DFT results

product complex of the gas-phase silylation Ti(N(CH3)2)2Cl2 + Si2H6 → Ti(N(CH3)2)(SiH3)Cl2 + SiH3N(CH3)2, singlet state by ωB97X-D3(BJ) => titanium–nitrogen distance for the bond that the reaction cleaves 2.36 Å, Mayer bond order (MBO) of the Ti–N bond cleaved during the reaction 0.28, length of the Si-Si bond cleaved in the reaction 5.39 Å, Mayer BO for the Si-Si bond that undergoes cleavage 0.00, Ti–Si separation for the bond created by the reaction 2.51 Å, titanium-silicon bond order from Mayer analysis for the bond that the reaction forms 0.99
first transition state in the aqueous cleavage of the Ti-N bond of TiF3-NH2 (a cluster model of the oxidised surface of a nitride of Ti) by HF, 3 further explicit waters, etchant at 1 mol/L, a path on which the metal first binds the new group; at this point: Ti-F forms and H transfer by B3LYP-D4/C-PCM => Ti–N distance to the leaving group 2.173 Å, absolute value of the imaginary frequency 59 cm-1, Ti···F distance for the bond being formed 3.278 Å, forming bond–leaving group bond angle 62 °